Computed values

Task: estimate the RPBE//r²SCAN+rVV10 result for the reaction H* + H* → H2(g) (recombinative desorption) at two neighbouring atoms of a step's edge (Si-H and Si-H) on hydrogen-passivated silicon (001) 2×1 surface having SB steps without rebonded edge atoms (4.73 nm² supercell) (remark: not checked against measurements; its electronic state is in doubt).
Answer: pre-desorption reaction energy (to adsorbed products) 2.07 eV and energy required to desorb the gaseous product -0.03 eV

Task: estimate the harmonic transition-state theory on rev-vdW-DF2 result for the reaction Si2H6* → SiH3SiH2* + H* on Ni/Si-terminated NiSi(111) precovered with 2.6 Si per nm² (1.16 nm² cell) (remark: this method missed its lab check on clean surfaces' barriers).
Answer: log10 k_fwd (s⁻¹) at 200 °C 9.3, log10 k_fwd (s⁻¹) at 300 °C 9.6, log10 k_fwd (s⁻¹) at 400 °C 9.9, 300 °C reverse rate constant per site at unit coverages, log10(k/s⁻¹) 3.7 and base-10 logarithm of the reactive sticking coefficient at 300 °C -2.3

Task: estimate the rev-vdW-DF2 result for *Ti(NH2)I4 → *Ti(NH2)I3 + *I on the N/Ti-terminated TiN(100) facet (remark: this method missed its lab check).
Answer: intrinsic activation energy of the surface step, from the adsorbed reactant 0.29 eV

Task: estimate the rev-vdW-DF2//r²SCAN+rVV10 result for the reaction SiH3(NiPr2) → SiH2(NiPr2)* + H* (SiH3(NiPr2) = (diisopropylamino)silane) at a full inhibitor layer of (dimethylamino)trimethylsilane (bound by SiMe3(NMe2) → SiC5H14N* + ½ H2; 1.9 per nm²), less one molecule per cell, on bare (0001) face of ruthenium (surface cell area 1.57 nm²) (remark: not checked against measurements).
Answer: reaction energy before product desorption, relative to the separated reactants -3.51 eV

Task: estimate the LDA on r²SCAN+rVV10 geometries result for a polar o-phase (Pca21) HfO2 (011) film with 8 layers of metal ions and vacuum on both sides (polar along c, each face carrying 1 NH3 per 37 Å² surface cell) (remark: not checked against measurements; it may have no barrier to the lower form; sensitive to the arrangement of H; only metastable).
Answer: vacuum level offset ΔE_vac (positive polar face minus negative polar face) -2.20 eV

Q: What does HSE06 give for C on Si's site next to C on Si's site in β-Si3N4 (space group P63/m) (charge -1, spin 1/2, about C1 symmetry, nucleus: Si with 4 N at 1.63 to 1.80 Å, 2.98 Å from the atom with the most spin) (remark: this charge is never the stable one)?
A: The spin density integrated over the atom's Voronoi cell is 0.013 electrons, the s-orbital spin population in the atom's PAW sphere is 0.005 electrons, the p-orbital spin population in the atom's PAW sphere is 0.006 electrons and the d-projected spin magnetization within the atom's PAW sphere is 0.002 electrons.

Task: estimate the ωB97M-V//ωB97X-D3(BJ) result for gaseous SnMe3Cl (name: chlorotrimethyltin) (remark: not checked against measurements).
Answer: vertical ionization potential 10.00 eV, adiabatic ionisation energy 9.16 eV, AEA 0.16 eV and vertical detachment energy (VDE) of the anion 1.92 eV

Task: estimate the ωB97M-V/SMD//B3LYP-D4 result for the H3PO4-promoted aqueous-phase hydrolysis of the Si-Ge linkage in the Si(GeH3)(OH)2-GeH3 cluster representing SiGe (3 extra explicit H2O, [etchant] = 1 M, associative pathway) (remark: this method missed its lab check; the change with temperature is unreliable; ωB97M-V's barriers for Ge and SiGe are far above those from measured etch rates).
Answer: ΔG‡ at 80 °C (maximum rise in G from the reactants or any prior minimum) 98.3 kJ mol⁻¹, log10 k (Eyring, per bond, k in s⁻¹, 80 °C, 1 M etchant) -1.7, ΔG‡ at 160 °C (maximum rise in G from the reactants or any prior minimum) 116.3 kJ mol⁻¹ and log10 k (Eyring, per bond, k in s⁻¹, 160 °C, 1 M etchant) -1.1

Q: What does ωB97M-V/SMD//B3LYP-D4 give for H2SO4-mediated hydrolytic B-O cleavage of B(OH)2-OSi(OH)3 (a cluster representing borosilicate glass) in water (1 M pre-complexed etchant, +3 explicit H2O, associative route) (remark: this method missed its lab check)?
A: The relative Gibbs energy of the pre-reactive complex (25 °C, separated reactants as zero) is 21.7 kJ mol⁻¹, the ΔG‡(TS1) vs. separated reactants (B–O formation, 25 °C) is 46.3 kJ mol⁻¹, the G_rel of the 1st intermediate (adduct, T = 25 °C, referenced to separated reactants) is 30.0 kJ mol⁻¹, the free energy of intermediate 2 (an adduct) with respect to the isolated reactants at 25 °C is 55.1 kJ mol⁻¹, the free energy at 25 °C of the third activated complex (cleavage of the B-O bond) with the separated reactants taken as zero is 57.8 kJ mol⁻¹ and the G_rel of the product complex (25 °C, reference: infinitely separated reactants) is 17.3 kJ mol⁻¹.

Task: estimate the r²SCAN+rVV10 result for a polar o-phase (Pca21) Hf0.5Zr0.5O2 (100) film with 8 layers of metal ions and vacuum on both sides (polarization along the c axis, alternating Hf/Zr layers, bare surfaces) (remark: not checked against measurements).
Answer: average Bader charge per cation in cation layer 7 from the P+ surface 2.66 e and average Bader charge per cation in cation layer 8 from the P+ surface 2.59 e

Q: What does B2GP-PLYP-D3(BJ)//ωB97X-D3(BJ) give for gaseous CClI (name: chloroiodomethylene) (remark: not checked against measurements)?
A: The vertical EA is 1.61 eV, the AEA is 1.97 eV and the vertical detachment energy (VDE) of the anion is 2.22 eV.

Q: What does ωB97M-V//r²SCAN+rVV10 give for GaEt3 adsorbed on Si0.5Ge0.5(100)-(2×1), with one Cl on each dimer atom (coverage 0.82 per nm², intact) (remark: not checked against measurements; one random arrangement of the alloy; at best metastable, as a reacted form is lower in r2SCAN+rVV10)?
A: The electronic adsorption energy ΔE_ads, exothermic negative is -0.62 eV.

Q: What does PBEsol give for polar orthorhombic (Pca21) HfO2 with Fe on 12.5% of the cation sites and compensating vacancies on 3.12% of the O sites (stress-free, one quasi-random Hf28Fe4O62 cell, uniform polarization reversal with oxygen crossing the cation planes, through Pbcm) (remark: not checked against measurements; includes an atom's hop to another site)?
A: The barrier height for polarization switching is 134.3 meV per formula unit, the ΔE between final and initial polarization states, E_final − E_initial, with dopants kept on their original sites is 17.9 meV per formula unit and the Ps along c (ΔP/2) is 72.3 μC/cm2.

Task: estimate the r²SCAN+rVV10 with PBEsol's Born charges and ε∞ result for perovskite-structured SrSnO3 ((111)-oriented film under +2% biaxial strain, space group P21/c, pseudocubic axes with a ≤ b ≤ c, single domain, 0 K, constant strain) (remark: not checked against measurements).
Answer: average static dielectric constant 17.1, static k value in the film thickness direction 15.4, static dielectric constant along a 16.9, static permittivity εb 16.9 and static relative permittivity along the c axis 17.5

Task: estimate the RPBE//rev-vdW-DF2 result for Mo(NH)Cl3* → MoCl3* + NH* on the Mo/N-terminated β-Mo2N(001) surface (remark: the program warned about an electronic state; a much lower path may exist).
Answer: intrinsic activation energy of the surface step, from the adsorbed reactant 1.41 eV

Q: What does r²SCAN+rVV10 give for the reaction B-N + NH3 → B-NH2 + H-N of one molecule with one B-N bond in amorphous SiBCN containing 8 atomic percent hydrogen (modeled as Si28B24N54C8H10) (reaction at one typical bond 1.45 Å long, with 2 N and 1 C around the attacked boron and 1 B and 2 Si around the outgoing nitrogen, whose remaining bonds lie 104° and 116° from the reacting bond) (remark: this method missed its lab check on reaction energies; the glass is a bond-switching model; other bonds change too; this glass's gap and easiest reactions may be those of defects; the attacked bond doesn't fully break)?
A: The ΔE_rxn (vs. free molecule + empty glass, negative = favourable) is 0.17 eV.

Task: estimate the r²SCAN+rVV10 result for an M-phase (P21/c) ZrO2 (011) film with 8 layers of metal ions and vacuum on both sides (1 O_ads (peroxide)/38 Å² on each face) (remark: not checked against measurements).
Answer: longitudinal surface stress along the 5.13 Å edge of the surface cell (negative if compressive) -0.13 N/m, surface stress perpendicular to the 5.13 Å cell edge (tensile positive) 3.75 N/m and absolute shear surface stress along the 5.13 Å lattice vector 0.69 N/m

Q: What does r²SCAN+rVV10 give for CoCp(CO)2 adsorbed on bare amorphous InGaZnO4 (coverage 0.86 per nm², intact) (remark: one small patch, and a learned potential made the glass; a bond of the surface opens)?
A: The slab deformation energy is 3.86 eV, the deformation energy of the adsorbate is 2.12 eV, the interaction energy between the deformed adsorbate and the deformed surface is -8.40 eV and the nonlocal dispersion contribution to the adsorption energy is -0.63 eV.

Q: What does RPBE on r²SCAN+rVV10 geometries give for a polar tetragonal (P4mm) PbTiO3(001) slab between the (001) faces of two short-circuited platinum electrodes (17 cation layers, PbO-terminated, -2% biaxial strain, fcc Pt strained to match the film, abrupt interfaces, single domain) (remark: the same calculation in HSE06 missed its lab check)?
A: The EC − EF at the interface that the polarisation points away from is 1.36 eV, the electron barrier Φe at the interface with positive bound polarization charge is 0.73 eV, the hole Schottky barrier height with polarization pointing away from the interface is 0.45 eV and the hole injection barrier at the electrode to which the polarization points is 1.09 eV.

Task: estimate the LC-ωPBE-D3(BJ)/SMD//B3LYP-D4 result for the aqueous-phase reaction of HF2⁻ and NH4⁺ with the silicon cluster model Si(OH)3-SiH3 that breaks the Si–Si bond (1 M pre-complexed etchant, +3 explicit H2O, associative route) (remark: this method missed its lab check; the change with temperature is unreliable).
Answer: log10(k_Eyring/s⁻¹) per bond at 80 °C with 1 mol/L pre-associated etchant -3.4

Task: estimate the B2GP-PLYP-D3(BJ)//ωB97X-D3(BJ) result for gas-phase negative ion formation via e⁻ + SiH3SiH → Si(SiH3)⁻ + H (remark: not checked against measurements).
Answer: thermochemical onset at 0 K 1.43 eV

Q: What does LAK on r²SCAN geometries give for an In atom (bonded to 4 O at 2.01 to 2.07 Å) in amorphous In-Ga-Zn oxide (In:Ga:Zn = 4:2:3) (defect-free, quenched sample 3) (remark: such values missed their lab check, which had only other elements; a learned potential made the glass)?
A: The C_Q (e²qQ/h) of ¹¹⁵In is 192 MHz.

Q: What does RPBE//rev-vdW-DF2 give for the surface reaction Al(CH3)3_ads → Al(CH3)2_ads + CH3_ads over Rh(111)?
A: The intrinsic activation energy of the surface step, from the adsorbed reactant is 0.02 eV and the transition-state energy relative to the gas-phase reactant is -0.84 eV.

Q: What does r²SCAN-D4//ωB97X-D3(BJ) give for the gas-phase ion-pair formation e⁻ + BClBr2 → BBr2⁺ + Cl⁻ + e⁻ (remark: not checked against measurements)?
A: The thermochemical onset at 0 K is 8.57 eV.

Task: estimate the PBE0-D3(BJ)//ωB97X-D3(BJ) result for the gas-phase dissociative electron attachment e⁻ + NMe2 → NMe + CH3⁻ (parent molecule: dimethylaminyl radical) (remark: not checked against measurements).
Answer: thermochemical onset at 0 K 3.12 eV

Task: estimate the ωB97X-D3(BJ) result for gaseous Al(C2H5)2(acac) (acac: acetylacetonate).
Answer: permanent dipole moment 4.34 D

Task: estimate the rev-vdW-DF2//r²SCAN+rVV10 result for a full inhibitor layer of bis(dimethylamino)dimethylsilane (bound by SiMe2(NMe2)2 → SiC4H12N* + C2H6N*) on bare TiSi2 (C54) (001) (in-plane cell area 1.57 nm², areal density of 1.3 molecules/nm²) (remark: r2SCAN+rVV10 missed its lab check on layers' densities and losses; the slab has a lower form).
Answer: total reaction energy of the layer divided by its number of molecules -2.08 eV and energy change on re-adsorption of the most loosely bound inhibitor molecule -2.09 eV

Task: estimate the CCSD(T)//ωB97X-D3(BJ) result for the gas-phase dissociative electron attachment e⁻ + SeH(NEtMe) → Se(NEtMe) + H⁻ (remark: not checked against measurements).
Answer: thermochemical onset at 0 K 2.04 eV

Q: What does B3LYP-D4/C-PCM with no outer waters give for the C6H6O7²⁻ anion in an aqueous medium (singlet, closed by a hydrogen bond from an acidic OH to another of its oxygens, protonated at alcohol O and carboxyl O; ligand, in any protonation state: citrate)?
A: The largest harmonic wavenumber is 3262 1/cm.

Task: estimate the r²SCAN-D4//ωB97X-D3(BJ) result for the gas-phase dissociation GaMe(SH) → GaMe + SH (remark: not checked against measurements).
Answer: D_0 2.24 eV

Q: What does RPBE on r²SCAN+rVV10 geometries give for a shorted capacitor of wurtzite Al0.67Sc0.33N (0001) on Ti-ended TiN(111) and under Ru(0001) (8 cation planes thick, ordered alloy with zigzag chains of the rarer cation, rock-salt TiN and hcp Ru strained to fit the film, abrupt single-domain model, polarized toward the top interface) (remark: not checked against measurements; the bottom electrode is strained by up to 5.6%)?
A: The out-of-plane electric field E_film (negative if opposed to the polarization P) is 5.0 MV/cm.

Task: estimate the ωB97M-V//r²SCAN+rVV10 result for H2S adsorbate on F-modified α-cristobalite SiO2(101) (F: 4.9 nm⁻²) (coverage 0.61 × 10¹⁴ cm⁻², molecular state) (remark: not checked against measurements).
Answer: electronic adsorption energy ΔE_ads, exothermic negative -0.25 eV